Calculated properties

## Cu4Te3Se (Pmn21)
r²SCAN results
density: 6.31 g/cm³
energy above competing phases: 44 meV/atom
cohesive energy: 3.19 eV/atom
states at Fermi level: 0.66 per eV per atom

## ScHf3Si4 (Pm)
r²SCAN results
remark: 66% if the elements aren't told apart
share of the equilibrium shape on its main form of face: 33.6 %

## Sc5MgGa3 (P63/mcm)
r²SCAN results
formation energy: -0.54 eV/atom

## Sb3AsTe6 (P21/m), neutral Te vacancy
r²SCAN+rVV10 results
change of the net moment by a vacancy: 0.00 μB

## NaSnSbTe3 (P3m1)
r²SCAN+rVV10 results
net magnetic moment: 0.00 μB/atom

## B2 MgAu(221) surface (Pm-3m)
r²SCAN results
surface energy: 1.03 J/m2

## BaGa12O19 (P63mc), (10-12) surface
r²SCAN results
remark: may be polar
surface energy: 1.84 J/m2

## CrSi8As7S8 (P1)
HSE results
theoretical band gap: 1.06 eV

## Li15Pb4 (I-43d)
r²SCAN results
formation energy: -0.37 eV/atom

## La2SnTe(105) surface (I41/amd)
r²SCAN results
surface energy: 0.72 J/m2

## NiCu4Al5(11-2) surface (C2/m), without spin polarization
r²SCAN results
work function: 4.31 eV

## corundum-type In2O3
HSE results
net magnetic moment: 0.00 μB/atom

## Ni2SbTe (P-6m2)
LDA results
shear modulus: 52 GPa
Young's modulus: 139 GPa

## Lu3Ge4(001) surface (Cmcm)
r²SCAN results
remark: perhaps lowered by a distortion
surface energy: 1.03 J/m2

## MoSiO5 (C2/c)
HSE results
volume: 12.6 Å³/atom

## TeSe2(0001) surface (R-3m)
r²SCAN+rVV10 results
surface energy: 0.16 J/m2

## MgFe7Co24 (Pm-3m)
r²SCAN results
formation energy: 0.02 eV/atom

## CoTi4S8 (C2/m)
r²SCAN results
remark: the magnetic order is undecided
largest atomic moment: 1.83 μB
magnetisation: 0.07 T
size of the spin polarisation at Fermi level: 30 %
lead of parallel spins over the best other order: 7 meV per magnetic atom

## PbGa2O5 (Cmcm)
HSE results
theoretical least direct gap: 2.59 eV
theoretical band gap with spin-orbit coupling: 2.36 eV
density: 7.14 g/cm³
energy above competing phases: 86 meV/atom

## Pr3BiO6(21-31) surface (R-3)
r²SCAN results
adsorption energy of H2O by r2SCAN: -1.16 eV

## CaLaMgTaO6 (P21)
r²SCAN+rVV10 results
density: 6.53 g/cm³
energy above competing phases: -29 meV/atom
cohesive energy: 6.82 eV/atom

## Cr3TeI7 (P3m1)
r²SCAN+rVV10 results
density: 5.46 g/cm³
energy above competing phases: 15 meV/atom
cohesive energy: 2.78 eV/atom

## Tl2PbS2 (R-3m)
r²SCAN+rVV10 results
net magnetic moment: 0.00 μB/atom

## Sc5Ge3 (P63/mcm)
GGA-PBEsol results
net magnetic moment: 0.00 μB/atom

## Cu7Ag (Fm-3m)
r²SCAN results
bulk modulus: 152 GPa

## orthorhombic SmCrO3
HSE06, on the structure from r²SCAN results
electronic permittivity: 4.72

## La3In5O12 (Ia-3d)
r²SCAN results
mean linear thermal expansion at 300 K in the full quasi-harmonic approximation by r2SCAN: 7.9 10⁻⁶/K
share of the positive part of the expansion at 300 K that modes with a negative Grüneisen parameter cancel, by r2SCAN: 1 %

## AgIn3As2Se2 (P-4m2)
r²SCAN+rVV10 results
volume: 27.9 Å³/atom

## Rh18Zn11B8 (P4/mbm)
r²SCAN results
adsorption energy of H by r2SCAN: -0.55 eV

## Y6UO12 (R-3)
r²SCAN results
static permittivity that screens a point charge: 15.1

## HfNb5C6 (C2/m), isolated O impurity
r²SCAN results
heat of solution of O on C's site: -3.36 eV
heat of solution of O on C's site at saturation: 1.22 eV
change of volume by one atom of O on C's site: 1.3 Å³

## La4AuI5 (C2/m)
r²SCAN+rVV10 results
volume: 38.3 Å³/atom